1. Ge4 Ni1 Pt3 Ti4 (#38), v_Ge (q = 0) (next to 1 Ni, 3 Pt and 6 Ti), 24-atom cell, from the pure elements: HSE06 hybrid DFT (remark: doubtful: it includes the strain energy of another functional's geometry) formation energy E_f 4.5 eV
2. Cu1 Mg2 O6 Te1 (#1), v_Mg (q = 0) (6-fold site), 30-atom cell, from the pure elements: GGA-PBEsol (remark: doubtful) formation energy E_f 7.5 eV
3. Nb3WSi2C6 (P3m1), neutral C vacancy (site 1 of 6), 36-atom cell, from the pure elements: GGA-PBEsol formation energy E_f 1.4 eV
4. Ti2Ru (Cmcm), neutral Ti-on-Ru antisite, 36-atom cell, Ti-rich: mBEEF (remark: doubtful: it includes the strain energy of another functional's geometry) formation energy E_f 0.5 eV
5. antiperovskite Ca3GeN, Ge_N (q = 0), 35-atom cell, from the pure elements: SevenNet-l3i5 (machine-learned potential) formation energy E_f 3.0 eV
6. Al3 As7 Ga1 In3 (#44), v_As (q = 0) (site 6 of 7), 28-atom cell, from the pure elements: HSE06 hybrid DFT (remark: doubtful: it includes the strain energy of another functional's geometry) formation energy E_f 3.3 eV
7. Ga1 Hf2 Pt9 (#123), v_Pt (q = 0) (site 1 of 4), 24-atom cell, from the pure elements: PET-OMat-S (machine-learned potential) formation energy E_f 1.4 eV
8. As3 Ga3 In1 Sb1 (#6), v_As (q = 0) (next to 3 Ga and 1 In), 32-atom cell, from the pure elements: HSE06 hybrid DFT (remark: doubtful: it includes the strain energy of another functional's geometry) formation energy E_f 3.2 eV
9. Hg1 S5 Zn4 (#82), v_S (q = 0) (next to 1 Hg and 3 Zn), 30-atom cell, from the pure elements: WC (remark: doubtful: it includes the strain energy of another functional's geometry) formation energy E_f 2.9 eV
10. Cu2 O1 Sc6 (#14), H_i (q = 0), 36-atom cell, from the pure elements: r2SCAN+D3(BJ) formation energy E_f -0.7 eV
11. Cr1 Ru3 (#44), v_Cr (q = 0), 36-atom cell, Cr-rich: r2SCAN+rVV10 formation energy E_f 2.2 eV
12. C8 Nb1 Ta6 W1 (#71), v_Ta (q = 0) (site 1 of 3), 32-atom cell, from the pure elements: TM (remark: doubtful: it includes the strain energy of another functional's geometry) formation energy E_f 4.3 eV
13. Au1 Ba3 (#63), v_Ba (q = 0) (14-fold site), 24-atom cell, Au-rich: MS-B86bl (remark: doubtful: it includes the strain energy of another functional's geometry) formation energy E_f 0.7 eV
14. USn3 (P4/mmm), neutral U vacancy, 32-atom cell, U-rich: GGA-PBEsol formation energy E_f 0.9 eV
15. Ta3WCu4Al4 (Cm), neutral Ta vacancy (next to 5 Al, 7 Cu, 3 Ta and 1 W), 36-atom cell, from the pure elements: GGA-PBEsol formation energy E_f 3.7 eV
16. Ir1 O5 V1 (#15), Va_O (q = 0) (site 2 of 3), 28-atom cell, from the pure elements: r2SCAN meta-GGA formation energy E_f 3.4 eV
17. S1 Se1 W1 (#62), v_S (q = 0), 24-atom cell, from the pure elements: DFT-LDA (remark: doubtful: it includes the strain energy of another functional's geometry) formation energy E_f 3.8 eV
18. Ga4 Ir3 Pd1 Y2 (#115), v_Ga (q = 0) (site 1 of 3), 30-atom cell, from the pure elements: r2SCAN+SOC formation energy E_f 1.6 eV
19. magnesium germanium phosphide (#115), v_P (q = 0), 32-atom cell, from the pure elements: optB88-vdW (remark: doubtful: it includes the strain energy of another functional's geometry) formation energy E_f 1.2 eV
20. Ga2 Ni4 Sc1 Ti1 (#187), v_Sc (q = 0), 32-atom cell, from the pure elements: SCAN+rVV10 (remark: doubtful: it includes the strain energy of another functional's geometry) formation energy E_f 4.8 eV
21. Pb7 S2 Se2 Te3 (#12), Te_Se (q = 0), 42-atom cell, from the pure elements: HSE06 hybrid DFT formation energy E_f 0.4 eV
22. Ba2LaZrO6 (C2/m), neutral La-on-Ba antisite, 30-atom cell, from the pure elements: r2SCAN meta-GGA formation energy E_f -3.7 eV
23. Ba2SrB2O6 (C2/m), neutral Sr-on-Ba antisite, 33-atom cell, from the pure elements: HSE06 hybrid DFT (remark: doubtful: it includes the strain energy of another functional's geometry) formation energy E_f 0.2 eV
24. Au1 Pd3 Te8 (#12), Au_Pd (q = 0) (site 2 of 2), 36-atom cell, from the pure elements: GGA-PBEsol (remark: doubtful: the cell, or its vacuum, may be too small for this result) formation energy E_f 0.8 eV
25. Mo5 W3 (#229), v_Mo (q = 0) (next to 2 Mo and 6 W), 32-atom cell, W-rich: GGA-PBEsol formation energy E_f 3.2 eV
26. Mo1 S3 Se7 Ta4 (#160), v_S (q = 0) (site 3 of 3), 45-atom cell, from the pure elements: rVV10 formation energy E_f 3.1 eV
27. Nb1 P1 Rh1 (#62), Nb_Rh (q = 0), 24-atom cell, from the pure elements: r2SCAN meta-GGA formation energy E_f 0.8 eV
28. Ge1 Pt7 (#225), Pt_Ge (q = 0), 32-atom cell, Ge-rich: MS1 (remark: doubtful: it includes the strain energy of another functional's geometry) formation energy E_f 2.0 eV
29. Ca4 N1 Pd2 (#139), v_N (q = 0), 35-atom cell, from the pure elements: DFT-LDA (remark: doubtful: it includes the strain energy of another functional's geometry) formation energy E_f 2.4 eV
30. Pt2Cu3 (Pm), neutral Pt-on-Cu antisite (site 1 of 6), 30-atom cell, Cu-rich: GGA-PBEsol formation energy E_f 0.2 eV
31. SnPtSe4 (P-3m1), neutral Se vacancy (site 1 of 4), 48-atom cell, from the pure elements: r2SCAN+D3(BJ) formation energy E_f 2.2 eV
32. Sc2RhGa8 (Cmmm), neutral Ga vacancy (site 2 of 3), 33-atom cell, from the pure elements: GGA-PBEsol formation energy E_f 1.2 eV